Calculated properties

We ran RPBE on a Si₂Ge≡Ge• centre near the SiO2/relaxed Si0.25Ge0.75(001) interface (0.9 Å into the Si0.25Ge0.75 from interface 1, total charge 0, reaction: Ge• + HF → Ge-F + H) (remark: one path at one site in one model; the released atom ends up bonded, not free; an end point may not be fully relaxed; the products have a lower arrangement; not checked against measurements) and found that its E_FS relative to neutral DB + HF(g) is 0.46 eV.